First-principles data

formula	space group	case	functional	result
SbAs7	Pm	-	PBE+D3(BJ)	theoretical band gap 0.0 eV
InGaAl4N6	Cm	-	PBEsol	density 4.583 g/cm³; mean distance to the nearest neighbour 1.913 Å; lattice constant a 11.71 Å; lattice constant b 3.184 Å; lattice constant c 7.572 Å; β of the conventional cell 104.9 °
Sr2HfZrO6	I4/m	under biaxial strain of -3% in the (110) plane, other dimensions fixed	PBE	theoretical band gap 4.1 eV
Cs2O6IBr	Cm	-	PBE0@PBE	theoretical smallest direct gap 5.184 eV